Task: estimate the GGA-PBEsol result for the point defect Ge_P in Ba1 Ni2 O8 P2 [No. 148] (substituted fraction x = 1/8) (remark: not the ground state; doubtful: the moment doesn't fit the electron count, so bands are partly filled on this k-mesh).
Answer: total spin magnetic moment of the cell 15.14 μB and maximum local spin moment 1.573 μB